{"formula": "PtAg3Zn4", "sg": "No. 123", "xc": "SevenNet-l3i5 (machine-learned potential)", "softest optical mode frequency at q = 0 (negative if unstable) [cm⁻¹]": 31.76}
{"formula": "CdZnSi2As4", "sg": "No. 82", "case": "(100) biaxial strain, ε = +1%", "xc": "DFT (PBEsol)", "softest optical mode frequency at q = 0 (negative if unstable) [cm⁻¹]": 57.46}
{"formula": "InAl4N5", "sg": "I-4m2", "xc": "MACE-MPA-0 (machine-learned potential)", "softest optical mode frequency at q = 0 (negative if unstable) [cm⁻¹]": 121.6}
{"formula": "Ba2SrSO6", "sg": "No. 225", "xc": "PET-OMAD-S (machine-learned potential)", "softest optical mode frequency at q = 0 (negative if unstable) [cm⁻¹]": 111.0}
{"formula": "K2SnWO6", "sg": "No. 225", "xc": "r2SCAN meta-GGA", "softest optical mode frequency at q = 0 (negative if unstable) [cm⁻¹]": 143.7, "lattice thermal conductivity at 300 K, averaged over x, y and z [W/mK]": 14.69, "average lattice thermal conductivity of the isotopically pure crystal at 300 K [W/mK]": 14.95}
{"formula": "Li2TaBiO6", "sg": "No. 146", "case": "(0001) biaxial strain, ε = +0.5%", "xc": "r2SCAN meta-GGA", "softest optical mode frequency at q = 0 (negative if unstable) [cm⁻¹]": 161.8, "average electronic part of the relative permittivity": 5.309, "long-wavelength index of refraction (isotropic average)": 2.304, "linear birefringence (e-ray index minus o-ray index)": 0.076}
{"formula": "F", "sg": "R-3m", "xc": "SevenNet-l3i5+D3(BJ) (machine-learned potential)", "softest optical mode frequency at q = 0 (negative if unstable) [cm⁻¹]": -77.43}
{"formula": "WSSe", "sg": "No. 160", "xc": "SevenNet-0+D3(BJ) (machine-learned potential)", "softest optical mode frequency at q = 0 (negative if unstable) [cm⁻¹]": 137.0}